Relaxed structures from a DFT study of dicobalt hexacarbonyl tert-butylacetylene adsorbed on amorphous Al2O3 with 7.2 OH per nm²

They can include metastable forms and reference structures, such as a clean host or a free molecule. Learned potentials proposed many of the starting structures, and made any amorphous part.

A slab (Al72C12Co2H38O128), relaxed in r2SCAN+rVV10 with the first 104 atoms held:
252
Lattice="14.9465 0 0 -0.4733 14.8365 0 0 0 36" pbc="T T F"
H 10.179 3.767 5
H 2.469 11.185 5
H 1.038 0.044 5.199
H 8.275 7.462 5.199
H 3.041 3.541 5.731
H 10.277 10.959 5.731
O 0.355 0.411 5.761
O 10.582 3.503 5.829
O 7.592 7.829 5.761
O 2.872 10.921 5.829
H 12.92 3.476 6.071
H 5.21 10.895 6.071
O 3.419 3.941 6.52
O 10.655 11.36 6.52
H 5.532 0.909 6.611
H 12.769 8.327 6.611
O 12.959 4.206 6.703
H 6.51 6.627 6.696
O 5.249 11.624 6.703
H 13.746 14.045 6.696
O 0.907 3.279 6.923
O 9.609 5.759 6.856
O 8.144 10.697 6.923
O 1.899 13.177 6.856
O 2.869 1.349 7.008
O 5.553 1.782 7.013
O 10.105 8.767 7.008
O 12.79 9.2 7.013
O 9.796 0.95 7.106
Al 0.861 1.464 7.097
Al 9.611 2.621 7.104
O 7.967 3.343 7.13
Al 11.228 4.802 7.081
O 2.086 8.368 7.106
Al 8.097 8.883 7.097
Al 1.901 10.039 7.104
O 0.257 10.761 7.13
Al 3.518 12.22 7.081
O 6.423 5.827 7.281
O 13.659 13.245 7.281
Al 8.091 5.105 7.485
Al 0.382 12.523 7.485
Al 4.02 2.601 7.626
O 11.853 6.381 7.639
Al 11.257 10.019 7.626
O 4.143 13.8 7.639
O 14.057 1.818 7.656
O 6.348 9.236 7.656
Al 2.06 4.405 7.78
Al 10.14 7.227 7.85
Al 9.296 11.824 7.78
Al 2.43 14.646 7.85
Al 14.329 3.701 7.858
Al 6.62 11.12 7.858
O 3.364 5.818 8.201
O 10.601 13.236 8.201
Al 6.812 2.434 8.336
O 10.482 3.667 8.326
Al 14.049 9.853 8.336
O 2.772 11.086 8.326
Al 10.332 0.011 8.432
O 1.192 0.202 8.424
Al 2.622 7.429 8.432
O 8.428 7.62 8.424
O 5.396 3.583 8.509
O 0.506 5.039 8.528
Al 5.085 5.312 8.5
O 12.633 11.001 8.509
O 7.743 12.458 8.528
Al 12.322 12.73 8.5
O 2.82 3.28 8.972
O 10.057 10.698 8.972
Al 12.64 7.015 9.114
Al 4.93 14.433 9.114
O 6.635 0.832 9.174
Al 13.199 1.683 9.16
O 8.344 5.219 9.245
O 13.872 8.251 9.174
Al 5.489 9.102 9.16
O 0.634 12.637 9.245
O 11.574 0.961 9.329
O 3.864 8.38 9.329
O 13.266 3.426 9.36
O 5.556 10.844 9.36
O 3.74 0.205 9.503
O 10.977 7.623 9.503
O 8.234 2.634 9.619
O 0.524 10.053 9.619
Al 7.493 6.851 9.739
O 1.411 7.275 9.674
Al -0.216 14.27 9.739
O 8.648 14.694 9.674
Al 9.451 3.925 9.782
Al 1.741 11.344 9.782
O 5.783 6.028 9.955
O 13.02 13.446 9.955
O 13.334 5.786 10.122
O 5.624 13.205 10.122
Al 0.323 5.853 10.183
Al 7.559 13.271 10.183
O 14.385 0.993 10.252
O 6.675 8.411 10.252
Al 7.978 1.094 10.604
Al 0.268 8.512 10.604
Al 2.662 3.55 10.644
Al 9.9 10.971 10.643
Al 12.513 4.328 10.699
Al 4.801 11.746 10.7
O 10.708 4.47 10.948
O 2.997 11.886 10.951
Al 2.935 0.408 11.085
Al 11.05 0.92 11.084
Al 10.173 7.827 11.087
Al 3.34 8.344 11.082
O 1.126 4.375 11.192
O 8.613 6.937 11.225
O 8.365 11.798 11.195
O 0.907 14.349 11.212
O 4.002 4.337 11.504
O 11.241 11.755 11.505
O 9.55 1.699 11.571
O 2.819 2.094 11.574
O 0.142 6.92 11.618
O 1.84 9.122 11.571
O 10.055 9.515 11.576
O 7.374 14.341 11.617
O 12.363 2.045 11.662
Al 5.181 5.754 11.692
O 4.654 9.47 11.661
Al 12.424 13.169 11.689
O 6.63 1.702 11.759
O 13.87 9.113 11.769
Al 13.956 1.242 11.898
Al 6.246 8.662 11.896
O 3.726 6.927 12.058
O 10.962 14.337 12.064
O 11.371 7.185 12.184
O 3.667 14.601 12.174
O 6.646 4.775 12.324
O 13.881 12.189 12.328
O 12.708 4.538 12.508
O 6.226 7.074 12.536
O 4.994 11.958 12.51
O 13.468 14.489 12.534
Al 7.808 6.293 12.728
Al 0.11 13.714 12.718
Al 5.419 0.79 12.761
Al 6.65 3.115 12.826
Al 10.847 4.882 12.801
Al 12.658 8.203 12.782
Al 13.888 10.528 12.833
Al 3.13 12.298 12.806
Al 0.684 3.841 12.871
Al 7.922 11.262 12.874
O 14.484 2.514 12.96
O 6.779 9.933 12.957
Al 3.673 3.442 13.056
Al 10.911 10.852 13.05
Al 9.493 2.059 13.318
O 9.116 5.175 13.344
Al 0.342 6.88 13.321
Al 1.782 9.476 13.318
O 1.403 12.59 13.343
Al 7.58 14.299 13.318
O 5.065 2.454 13.501
Al 12.555 2.798 13.457
O 10.8 3.192 13.518
O 12.299 9.869 13.502
Al 4.847 10.218 13.456
O 3.089 10.61 13.531
H 8.708 4.272 13.665
H 0.987 11.678 13.658
O 8.076 2.92 13.795
O 2.057 3.124 13.784
O 0.115 5.204 13.807
O 0.373 10.35 13.797
O 9.294 10.54 13.788
O 7.346 12.627 13.806
O 1.331 0.051 13.928
O 9.497 0.33 13.873
O 3.955 5.104 13.901
Al 3.515 7.001 13.933
O 13.627 7.217 13.916
O 1.788 7.746 13.874
O 11.197 12.501 13.915
Al 10.74 14.398 13.934
O 5.915 14.644 13.908
O 8.538 7.445 13.982
Al 13.173 5.435 14.092
Al 5.456 12.856 14.09
O 12.297 1.105 14.174
O 4.596 8.535 14.172
O 11.401 5.755 14.344
O 3.686 13.181 14.344
Al 1.545 1.643 14.662
Al 8.775 9.061 14.665
O 13.116 3.792 14.942
H 4.148 5.062 14.853
Al 9.878 6.514 14.869
O 5.409 11.215 14.941
H 11.239 12.448 14.887
Al 2.161 13.944 14.868
H 12.587 1.005 15.089
H 4.684 8.489 15.136
H 13.921 3.402 15.344
O 10.299 8.303 15.333
H 6.219 10.831 15.34
O 3.048 0.882 15.361
H 5.817 1.099 15.71
O 6.356 4.886 15.686
O 3.675 6.845 15.708
O 10.815 14.095 15.693
O 0.354 2.197 15.798
O 7.616 9.647 15.816
H 10.94 8.622 15.968
H 3.639 1.176 16.065
O 9.745 2.203 16.334
O 9.254 5.774 16.296
H 2.944 6.555 16.252
O 1.47 13.283 16.289
H 10.278 14.632 16.274
C 6.698 4.096 16.435
H 7.312 9.046 16.499
H 1.61 12.371 16.539
H 0.167 1.65 16.564
C 6.001 1.379 16.736
H 9.818 5.125 16.717
H 7.8 14.167 16.657
C 8.704 2.39 16.778
O 3.298 4.015 16.838
H 5.372 13.275 17.113
C 3.941 3.261 17.413
Co 7.159 2.733 17.504
C 7.924 14.17 17.743
C 6.513 0.914 17.882
H 9.16 0.067 18.007
H 8.284 13.184 18.043
Co 4.926 2.034 18.238
C 5.608 13.344 18.178
H 6.041 12.392 18.492
C 6.6 14.484 18.458
C 3.702 0.826 18.605
H 4.672 13.484 18.72
O 2.876 0.103 18.92
C 7.791 3.414 19.027
C 5.152 2.572 19.916
O 8.223 3.858 19.986
C 6.842 14.611 19.96
H 7.994 0.603 20.175
H 7.287 13.694 20.351
H 5.906 14.789 20.492
O 5.284 2.914 20.998

A slab (Al72C12Co2H38O128), relaxed in r2SCAN+rVV10 with the first 104 atoms held:
252
Lattice="14.9465 0 0 -0.4733 14.8365 0 0 0 36" pbc="T T F"
H 10.179 3.767 5
H 2.469 11.185 5
H 1.038 0.044 5.199
H 8.275 7.462 5.199
H 3.041 3.541 5.731
H 10.277 10.959 5.731
O 0.355 0.411 5.761
O 10.582 3.503 5.829
O 7.592 7.829 5.761
O 2.872 10.921 5.829
H 12.92 3.476 6.071
H 5.21 10.895 6.071
O 3.419 3.941 6.52
O 10.655 11.36 6.52
H 5.532 0.909 6.611
H 12.769 8.327 6.611
O 12.959 4.206 6.703
H 6.51 6.627 6.696
O 5.249 11.624 6.703
H 13.746 14.045 6.696
O 0.907 3.279 6.923
O 9.609 5.759 6.856
O 8.144 10.697 6.923
O 1.899 13.177 6.856
O 2.869 1.349 7.008
O 5.553 1.782 7.013
O 10.105 8.767 7.008
O 12.79 9.2 7.013
O 9.796 0.95 7.106
Al 0.861 1.464 7.097
Al 9.611 2.621 7.104
O 7.967 3.343 7.13
Al 11.228 4.802 7.081
O 2.086 8.368 7.106
Al 8.097 8.883 7.097
Al 1.901 10.039 7.104
O 0.257 10.761 7.13
Al 3.518 12.22 7.081
O 6.423 5.827 7.281
O 13.659 13.245 7.281
Al 8.091 5.105 7.485
Al 0.382 12.523 7.485
Al 4.02 2.601 7.626
O 11.853 6.381 7.639
Al 11.257 10.019 7.626
O 4.143 13.8 7.639
O 14.057 1.818 7.656
O 6.348 9.236 7.656
Al 2.06 4.405 7.78
Al 10.14 7.227 7.85
Al 9.296 11.824 7.78
Al 2.43 14.646 7.85
Al 14.329 3.701 7.858
Al 6.62 11.12 7.858
O 3.364 5.818 8.201
O 10.601 13.236 8.201
Al 6.812 2.434 8.336
O 10.482 3.667 8.326
Al 14.049 9.853 8.336
O 2.772 11.086 8.326
Al 10.332 0.011 8.432
O 1.192 0.202 8.424
Al 2.622 7.429 8.432
O 8.428 7.62 8.424
O 5.396 3.583 8.509
O 0.506 5.039 8.528
Al 5.085 5.312 8.5
O 12.633 11.001 8.509
O 7.743 12.458 8.528
Al 12.322 12.73 8.5
O 2.82 3.28 8.972
O 10.057 10.698 8.972
Al 12.64 7.015 9.114
Al 4.93 14.433 9.114
O 6.635 0.832 9.174
Al 13.199 1.683 9.16
O 8.344 5.219 9.245
O 13.872 8.251 9.174
Al 5.489 9.102 9.16
O 0.634 12.637 9.245
O 11.574 0.961 9.329
O 3.864 8.38 9.329
O 13.266 3.426 9.36
O 5.556 10.844 9.36
O 3.74 0.205 9.503
O 10.977 7.623 9.503
O 8.234 2.634 9.619
O 0.524 10.053 9.619
Al 7.493 6.851 9.739
O 1.411 7.275 9.674
Al -0.216 14.27 9.739
O 8.648 14.694 9.674
Al 9.451 3.925 9.782
Al 1.741 11.344 9.782
O 5.783 6.028 9.955
O 13.02 13.446 9.955
O 13.334 5.786 10.122
O 5.624 13.205 10.122
Al 0.323 5.853 10.183
Al 7.559 13.271 10.183
O 14.385 0.993 10.252
O 6.675 8.411 10.252
Al 7.978 1.094 10.604
Al 0.268 8.512 10.604
Al 2.663 3.55 10.644
Al 9.9 10.971 10.643
Al 12.513 4.327 10.699
Al 4.801 11.746 10.7
O 10.708 4.472 10.948
O 2.997 11.886 10.951
Al 2.936 0.409 11.085
Al 11.05 0.921 11.084
Al 10.173 7.828 11.086
Al 3.34 8.345 11.082
O 1.127 4.376 11.192
O 8.613 6.937 11.225
O 8.365 11.798 11.194
O 0.908 14.35 11.212
O 4.003 4.337 11.504
O 11.24 11.757 11.505
O 9.55 1.699 11.571
O 2.82 2.095 11.574
O 0.142 6.921 11.618
O 1.841 9.122 11.571
O 10.056 9.515 11.576
O 7.376 14.341 11.618
O 12.363 2.048 11.659
Al 5.181 5.755 11.692
O 4.655 9.47 11.661
Al 12.425 13.17 11.689
O 6.631 1.702 11.759
O 13.87 9.113 11.768
Al 13.955 1.243 11.897
Al 6.247 8.663 11.896
O 3.726 6.927 12.058
O 10.964 14.34 12.065
O 11.37 7.185 12.185
O 3.668 14.603 12.174
O 6.647 4.775 12.323
O 13.881 12.19 12.328
O 12.709 4.541 12.507
O 6.225 7.075 12.536
O 4.995 11.958 12.509
O 13.469 14.49 12.535
Al 7.808 6.294 12.729
Al 0.112 13.715 12.718
Al 5.42 0.791 12.762
Al 6.651 3.116 12.825
Al 10.847 4.885 12.801
Al 12.657 8.204 12.782
Al 13.888 10.529 12.833
Al 3.131 12.297 12.806
Al 0.685 3.842 12.872
Al 7.921 11.263 12.874
O 14.483 2.516 12.959
O 6.779 9.933 12.957
Al 3.674 3.442 13.056
Al 10.911 10.854 13.05
Al 9.495 2.061 13.317
O 9.117 5.177 13.346
Al 0.342 6.881 13.32
Al 1.782 9.476 13.318
O 1.404 12.59 13.343
Al 7.582 14.3 13.319
O 5.066 2.456 13.502
Al 12.556 2.802 13.455
O 10.801 3.193 13.515
O 12.299 9.871 13.502
Al 4.847 10.217 13.456
O 3.089 10.609 13.531
H 8.709 4.273 13.666
H 0.987 11.679 13.659
O 8.077 2.921 13.794
O 2.057 3.124 13.784
O 0.116 5.206 13.807
O 0.373 10.35 13.796
O 9.293 10.541 13.787
O 7.347 12.628 13.807
O 1.334 0.052 13.93
O 9.499 0.332 13.876
O 3.953 5.105 13.9
Al 3.515 7.001 13.933
O 13.627 7.219 13.916
O 1.788 7.747 13.874
O 11.196 12.503 13.915
Al 10.744 14.401 13.937
O 5.916 14.645 13.909
O 8.538 7.447 13.982
Al 13.174 5.438 14.092
Al 5.457 12.857 14.09
O 12.302 1.11 14.171
O 4.596 8.534 14.173
O 11.402 5.757 14.345
O 3.687 13.18 14.344
Al 1.55 1.644 14.663
Al 8.775 9.063 14.664
O 13.117 3.795 14.942
H 4.138 5.062 14.854
Al 9.88 6.518 14.868
O 5.409 11.214 14.941
H 11.249 12.447 14.886
Al 2.164 13.944 14.869
H 12.626 0.999 15.073
H 4.685 8.489 15.137
H 13.921 3.405 15.344
O 10.302 8.308 15.328
H 6.219 10.831 15.34
O 3.054 0.883 15.36
H 5.886 1.105 15.714
O 6.368 4.923 15.661
O 3.67 6.841 15.708
O 10.831 14.096 15.694
O 0.354 2.193 15.797
O 7.616 9.648 15.815
H 10.945 8.629 15.959
H 3.653 1.177 16.057
H 2.932 6.566 16.249
O 9.774 2.267 16.322
O 9.259 5.784 16.3
O 1.469 13.286 16.29
H 10.343 14.665 16.289
C 6.712 4.14 16.416
H 7.316 9.05 16.501
H 0.176 1.654 16.569
H 1.628 12.382 16.556
C 6.063 1.403 16.736
H 9.834 5.154 16.734
C 8.735 2.457 16.767
O 3.301 3.99 16.807
H 8.057 14.318 16.816
H 5.711 13.285 17.018
C 3.957 3.25 17.387
Co 7.188 2.789 17.495
C 6.579 0.964 17.892
C 8.084 14.328 17.909
C 5.792 13.367 18.105
H 9.247 0.27 18.239
Co 4.966 2.054 18.226
H 8.473 13.364 18.243
H 6.225 12.438 18.481
H 4.785 13.461 18.51
C 6.683 14.555 18.498
C 3.79 0.806 18.613
O 3.005 0.045 18.944
C 7.811 3.495 19.011
C 5.177 2.625 19.895
O 8.236 3.954 19.966
C 6.775 14.667 20.018
H 7.837 0.703 20.308
H 7.252 13.778 20.435
H 5.782 14.762 20.462
O 5.301 2.988 20.971
